Calculated properties

At the optB88-vdW//r2SCAN+rVV10 level, the reaction [C6H5S]* + HfCl4 → Cl* + [C6H5S]HfCl3 at a full inhibitor layer of benzenethiol (bound by PhSH → C6H5S* + ½ H2; 5.4 per nm²), less one molecule per cell, on bare Cu(111) (1.48 nm² cell) (remark: not checked against measurements; from a constrained structure, not a true saddle; the products lie above the transition state; the top may be a constrained point on the way into the layer) shows a transition-state energy referenced to the reactants at infinite separation of 0.69 eV.
According to r2SCAN+rVV10, the reaction Hf-O + H2 → Hf-H + H-O of one molecule with one Hf-O bond in HfO2 glass (3 typical bonds, averaged) (remark: barely checked against measurements; a learned potential made the glass; probably about 0.2 eV too low, to judge by coupled cluster on molecules; the search is unsure in glasses with a metal; at some sites the attacked bond doesn't fully break; at some sites a higher saddle may lie on the way) has an energy of the activated complex relative to the free gas and the bare glass of 2.26 eV.
At the optB88-vdW//r2SCAN+rVV10 level, the reaction HfCp(NMe2)3 → C11H22HfN3* + H* (by C-H scission; HfCp(NMe2)3 = (cyclopentadienyl)tris(dimethylamido)hafnium) at a full inhibitor layer of trimethylamine (bound by NMe3 → C3H8N* + ½ H2; 3.2 per nm²) on clean Ru(0001) surface (supercell area of 1.57 nm²) (remark: not checked against measurements; an unconfirmed saddle; the inhibitors move aside, over an unknown barrier) shows a transition-state energy referenced to the reactants at infinite separation of 0.51 eV, an activation barrier from the adsorbed state of 1.50 eV and an E_TS(inhibited) − E_TS(uninhibited), each at its best site of 2.69 eV.
At the HSE06-D3(BJ)//r2SCAN+rVV10 level, the reaction O-H* + Mo(C6H6)2 → O-Mo(C6H6)(C6H6·H)* on a-Ta2O5 with a surface OH coverage of 4.7 per nm² (supercell area of 1.27 nm²) (remark: r2SCAN+rVV10 missed its lab check on barriers; a lower path may exist; a structure isn't fully relaxed; one patch of a glass that a learned potential made; the slab has a lower form) shows a transition-state energy referenced to the reactants at infinite separation of -0.13 eV.
At the RPBE//r2SCAN+rVV10 level, the reaction Ru(EtCp)(dmpd) → C14H19Ru* + H* (by C-H scission; Ru(EtCp)(dmpd) = (2,4-dimethylpentadienyl)(ethylcyclopentadienyl)ruthenium) on clean Mo(110) surface (supercell area of 1.12 nm²) (remark: r2SCAN+rVV10 missed its lab check on barriers; a lower path may exist) shows a transition-state energy referenced to the reactants at infinite separation of 0.00 eV.
At the optB88-vdW//r2SCAN+rVV10 level, the reaction Mo(NtBu)2(NMe2)2 → Mo(NtBu)2(NMe2)* + NMe2* (Mo(NtBu)2(NMe2)2 = bis(tert-butylimido)bis(dimethylamido)molybdenum) at a full inhibitor layer of aniline (bound by aniline → C6H6N* + ½ H2; 2.0 per nm²), less one molecule per cell, on clean W(110) surface (supercell area of 1.48 nm²) (remark: not checked against measurements) shows a transition-state energy referenced to the reactants at infinite separation of -1.82 eV, an activation barrier from the adsorbed state of 0.44 eV, an E_TS(inhibited) − E_TS(uninhibited), each at its best site of 2.97 eV and an energy change of reaction from isolated reactants to adsorbed products of -2.84 eV.
According to HSE06-D3(BJ)//r2SCAN+rVV10, the reaction [C5H13O2Si]* + Mo(CO)6 → [C5H13O2Si]Mo(CO)5* + CO at a full inhibitor layer of trimethoxy(propyl)silane (bound by Si(nPr)(OMe)3 + H* → SiC5H13O2* + CH4O; 2.8 per nm²), less one molecule per cell, on a-SiO2 with a surface OH coverage of 4.1 per nm² (supercell area of 1.45 nm²) (remark: not checked against measurements; one patch of a glass that a learned potential made; the slab has a lower form) has a transition-state energy referenced to the reactants at infinite separation of 0.94 eV, an activation barrier from the adsorbed state of 1.69 eV, an energy change of reaction from isolated reactants to adsorbed products of 0.47 eV and a ΔE_r for non-interacting reactants going to non-interacting products of 0.60 eV.
At the HSE06-D3(BJ)//r2SCAN+rVV10 level, the reaction MoCl5 → MoCl4* + Cl* at a full inhibitor layer of (dimethylamino)trimethylsilane (bound by SiMe3(NMe2) + H* → SiC3H9* + C2H7N; 2.7 per nm²), less one molecule per cell, on amorphous WO3 with 4.1 OH per nm² (a model of tungsten's native oxide) (1.46 nm² cell) (remark: not checked against measurements; from a constrained structure, not a true saddle; one patch of a glass that a learned potential made) shows a transition-state energy referenced to the reactants at infinite separation of -0.71 eV, an activation barrier from the adsorbed state of 0.29 eV and an E_TS(inhibited) − E_TS(uninhibited), each at its best site of 0.23 eV.
At the optB88-vdW//r2SCAN+rVV10 level, the reaction WCl5 → WCl4* + Cl* at a full inhibitor layer of butanethiol (bound by BuSH → C4H9S* + ½ H2; 5.6 per nm²) on pristine TiN(100) (supercell area of 1.78 nm²) (remark: not checked against measurements; from a constrained structure, not a true saddle; the inhibitors move aside, over an unknown barrier; the reference layer relaxed to a lower form; the top may be a constrained point on the way into the layer) shows a transition-state energy referenced to the reactants at infinite separation of 1.91 eV and an E_TS(inhibited) − E_TS(uninhibited), each at its best site of 6.38 eV.
At the r2SCAN on r2SCAN+rVV10 geometries level, the reaction Si-O + HF → Si-F + H-O of one molecule with one Si-O bond in porous low-k organosilicate glass (SiCOH) with two methyl groups per three Si atoms (simulated as Si27C18O45H54) (attack at the Si of one SiO3C1 unit, 1.62 Å bond taken as typical, leaving O shared by 2 Si with a bridging angle of 141°) (remark: barely checked against measurements; the glass is a bond-switching model; probably about 0.2 eV too low, to judge by coupled cluster on molecules) shows an energy of the activated complex relative to the free gas and the bare glass of 1.02 eV and a barrier height from the molecule's lowest-energy configuration adjacent to the bond of 1.37 eV.
According to optB88-vdW//r2SCAN+rVV10, the reaction HfCl4 → HfCl3* + Cl* at a full inhibitor layer of acetic acid (bound by AcOH + OH* → C2H3O2* + H2O; 5.7 per nm²), less one molecule per cell, on native oxide of Co metal (wurtzite CoO(0001) model, 5.7 bridging OH groups per nm²) (supercell area of 1.40 nm²) (remark: not checked against measurements; from a constrained structure, not a true saddle; this method nearly closes the oxide's gap) has a transition-state energy referenced to the reactants at infinite separation of -1.62 eV, an activation barrier from the adsorbed state of 0.45 eV and an E_TS(inhibited) − E_TS(uninhibited), each at its best site of 0.93 eV.
At the optB88-vdW//r2SCAN+rVV10 level, the reaction O-H* + MoO2Cl2 → O-MoO2Cl* + HCl at a full inhibitor layer of (dimethylamino)trimethylsilane (bound by SiMe3(NMe2) + H* → SiC3H9* + C2H7N; 3.0 per nm²) on hydroxylated m-ZrO2(-111) with 4.5 bridging OH/nm² (supercell area of 1.33 nm²) (remark: not checked against measurements; from a constrained structure, not a true saddle; the top may be a constrained point on the way into the layer) shows a transition-state energy referenced to the reactants at infinite separation of 0.83 eV and an E_TS(inhibited) − E_TS(uninhibited), each at its best site of 2.69 eV.
At the PBE0-D3(BJ) on r2SCAN+rVV10 geometries level, the reaction P=O + HF → P(F)-OH of one molecule with one P=O bond in BPSG oxide with atomic ratios B/Si = 3/14 and P/Si = 2/14 (simulation cell Si28B6P4O75) (at one 1.45 Å bond picked as typical, with the attacked P bonded to O at 1.45, O at 1.57, O at 1.57 and O at 1.58 Å, and the double bond's O to P at 1.45 Å, the 1st of 2 such) (remark: barely checked against measurements; the glass is a bond-switching model; probably about 0.2 eV too low, to judge by coupled cluster on molecules) shows an energy of the activated complex relative to the free gas and the bare glass of 0.46 eV and a barrier height from the molecule's lowest-energy configuration adjacent to the bond of 1.06 eV.
According to rev-vdW-DF2 on r2SCAN+rVV10 geometries, the reaction Si-CH3 + H2S → Si-SH + CH4 of one molecule with one Si-CH3 bond in a-SiCN:H with 39 at.% H (modeled as Si36N22C28H54) (minimum encountered when sampling such bonds) (remark: barely checked against measurements; the glass is a bond-switching model; probably about 0.2 eV too low, to judge by coupled cluster on molecules; a higher saddle may lie on the way) has an energy of the activated complex relative to the free gas and the bare glass of 1.25 eV.
At the HSE06-D3(BJ)//r2SCAN+rVV10 level, the reaction N-H* + Hf(NMe2)4 → N-Hf(NMe2)3* + HNMe2 (Hf(NMe2)4 = tetrakis(dimethylamido)hafnium) at a full inhibitor layer of pivalic acid (bound by tBuCOOH + NH2* → C5H9O2* + NH3; 3.4 per nm²) on amorphous Si3N4 with 4.3 NH2 and 4.3 NH per nm² (1.16 nm² cell) (remark: not checked against measurements; from a constrained structure, not a true saddle; its edge-sharing tetrahedra may be unusually reactive; one patch of a glass that a learned potential made; the slab has a lower form) shows a transition-state energy referenced to the reactants at infinite separation of 8.88 eV, an activation barrier from the adsorbed state of 9.55 eV and an E_TS(inhibited) − E_TS(uninhibited), each at its best site of 9.81 eV.
At the rev-vdW-DF2 on r2SCAN+rVV10 geometries level, the reaction P-O + HCl → P-Cl + H-O of one molecule with one P-O bond in glassy phosphosilicate network of composition Si32P4O74 with 0.125 P atoms per Si (for cleavage of one typical 1.57 Å bond between the P under attack (bound to 4 O) and the departing O (bound to 1 P and 1 Si, bond angle 122°)) (remark: barely checked against measurements; the glass is a bond-switching model; probably about 0.2 eV too low, to judge by coupled cluster on molecules) shows an energy of the activated complex relative to the free gas and the bare glass of 2.00 eV and a barrier height from the molecule's lowest-energy configuration adjacent to the bond of 2.44 eV.
According to r2SCAN+rVV10, the reaction Si-C + H2O → Si-OH + H-C of one molecule with one Si-C bond in hydrogen-free silicon oxycarbide glass with 9 atomic percent carbon (simulated as Si42C10O64) (one representative site: d(Si–C) = 1.89 Å, attacked Si neighbors 3 O + 1 C, leaving C neighbors 4 Si, ∠Si–C–Si = 107°, 114°, 117° from this bond) (remark: barely checked against measurements; the glass is a bond-switching model; probably about 0.2 eV too low, to judge by coupled cluster on molecules) has an energy of the activated complex relative to the free gas and the bare glass of 2.37 eV and a barrier height from the molecule's lowest-energy configuration adjacent to the bond of 2.57 eV.
According to rev-vdW-DF2 on r2SCAN+rVV10 geometries, the reaction Al-O + NH3 → Al-NH2 + H-O of one molecule with one Al-O bond in HfAl2O5 glass (for one 1.8 Å Al–O bond chosen for its low-energy transition state, attacked Al coordinated by 4 O, leaving O by 3 Al, Al–O–Al angles 120° and 131° to that bond) (remark: barely checked against measurements; a learned potential made the glass; other bonds change too; probably about 0.2 eV too low, to judge by coupled cluster on molecules; the search is unsure in glasses with a metal; includes a lasting rearrangement of the glass) has an energy of the activated complex relative to the free gas and the bare glass of 0.89 eV.
At the r2SCAN+rVV10 level, the reaction [C6H5N]H* + Hf(NMe2)4 → [C6H5N]Hf(NMe2)3* + HNMe2 (Hf(NMe2)4 = tetrakis(dimethylamido)hafnium) at a full inhibitor layer of aniline (bound by aniline → C6H6N* + H*; 4.5 per nm²), less one molecule per cell, on bare TiSi2(001) in the C54 phase (supercell area of 1.57 nm²) (remark: not checked against measurements; other bonds change too; the slab has a lower form) shows a transition-state energy referenced to the reactants at infinite separation of 0.64 eV, an energy change of reaction from isolated reactants to adsorbed products of 0.53 eV and a ΔE_r for non-interacting reactants going to non-interacting products of 0.81 eV.
According to PBE0-D3(BJ) on r2SCAN+rVV10 geometries, the reaction Ge-O + HF → Ge-F + H-O of one molecule with one Ge-O bond in GeO2 glass (local geometry of one site selected for a low transition state: Ge–O 1.76 Å, Ge–O–Ge 110°, 4 O nearest neighbours at the attacked Ge, 2 Ge at the leaving O) (remark: barely checked against measurements; a learned potential made the glass; probably about 0.2 eV too low, to judge by coupled cluster on molecules; the attacked bond doesn't fully break) has an energy of the activated complex relative to the free gas and the bare glass of 0.14 eV.
At the r2SCAN+rVV10 level, the reaction Ru(tmm)(CO)3 → Ru(tmm)(CO)2* + CO (Ru(tmm)(CO)3 = tricarbonyl(trimethylenemethane)ruthenium) at a full inhibitor layer of (dimethylamino)trimethylsilane (bound by SiMe3(NMe2) + H* → SiC3H9* + C2H7N; 3.4 per nm²) on a-InGaZnO4 with a surface OH coverage of 6.9 per nm² (supercell area of 1.16 nm²) (remark: not checked against measurements; a structure isn't fully relaxed; from a constrained structure, not a true saddle; one patch of a glass that a learned potential made; the slab has a lower form) shows a transition-state energy referenced to the reactants at infinite separation of 3.31 eV, an activation barrier from the adsorbed state of 3.73 eV and an E_TS(inhibited) − E_TS(uninhibited), each at its best site of 2.64 eV.
According to r2SCAN+rVV10, the reaction W(CO)6 → W(CO)5* + CO on a-Al2O3 with a surface OH coverage of 7.2 per nm² (supercell area of 1.11 nm²) (remark: this method missed its lab check on barriers; one patch of a glass that a learned potential made; other bonds change too; the slab has a lower form) has a transition-state energy referenced to the reactants at infinite separation of 0.53 eV.
At the rev-vdW-DF2//r2SCAN+rVV10 level, the etch step (*Si)GeCl3 + Cl(g) → *Si• + GeCl4(g) (Cl• breaking the last Ge-Si back bond, from the Ge side; once the site has reacted with 2 Cl2; Ge in place of the reacting Si atom) on Si(100)-(2×1) passivated with one Cl per dimer atom (two per dimer) (cell area 1.18 nm²) (remark: r2SCAN+rVV10 missed its lab check on barriers; a lower path may exist; includes the strain of a crowded layer; semilocal DFT tends to lower or remove radicals' barriers; without the halogen atom's spin-orbit coupling) shows an energy of the TS referenced to the separated reactants of -0.18 eV.
At the PBE0-D3(BJ) on r2SCAN+rVV10 geometries level, the reaction Si-N + H2O → Si-OH + H-N of one molecule with one Si-N bond in Si4O5N2 glass (one site selected as typical, initial bond length 1.73 Å, attacked Si linked to 2 O and 2 N, leaving-group N to 3 Si at 131° and 131° to the bond being broken) (remark: barely checked against measurements; a learned potential made the glass; probably about 0.2 eV too low, to judge by coupled cluster on molecules; the attacked bond doesn't fully break; a higher saddle may lie on the way) shows an energy of the activated complex relative to the free gas and the bare glass of 1.41 eV and a barrier height from the molecule's lowest-energy configuration adjacent to the bond of 2.01 eV.